DFT (PBEsol) run on HfSiC2 (Cm) finished: length of lattice vector a = 21.54 Å, cell length b = 3.286 Å, c-axis lattice parameter = 5.966 Å, ρ = 7.534 g/cm3, average nearest-neighbor distance = 1.959 Å, angle between the a and c axes of the conventional cell = 105.6 deg
HSE06 hybrid DFT run on NbFeSb (F-43m) finished: calculated smallest valence-to-conduction band gap at the same k-point = 2.148 eV
PBE0@PBE run on fluorite cadmium difluoride (#225) finished: calculated E_gap = 5.72 eV; vs expt.: band gap = 8.0 eV (approximate value)
DFT (PBEsol) run on (11-20)-oriented ordered Hg0.5Zn0.5Se0.5Te0.5 surface (#160), film 4.3 angstroms in thickness finished: surface energy per unit area = 0.21 J m⁻²
DFT-LDA run on (11-20)-oriented ordered Mg0.5Zn0.5O surface (#160), film 8.2 angstroms in thickness finished: VBM depth below vacuum = 5.82 eV
DFT-LDA run on (001)-oriented α-cristobalite silicon(IV) oxide surface (#92), film 10.3 angstroms in thickness finished: calculated E_gap = 3.68 eV; vs expt.: bulk SiO2 (quartz, P3121): band gap = 9.0 eV (approximate)
DFT (PBE) run on rock-salt yttrium monobismuthide (#225) finished: D(E) averaged from about 0.4 eV below to about 0.4 eV above EF = 0.156 states/eV per atom, G_VRH = 30.61 GPa, VRH Young's modulus = 77.34 GPa, second-order elastic constant C11 = 129.0 GPa, second-order elastic constant C12 = 17.15 GPa, second-order elastic constant C44 = 19.96 GPa
PET-OMAD-S (machine-learned potential) run on Ge3Si (P2/m), P substituting for Ge (next to 3 Ge and 1 Si), 1 in 24 finished: substitution energy = 0.17 eV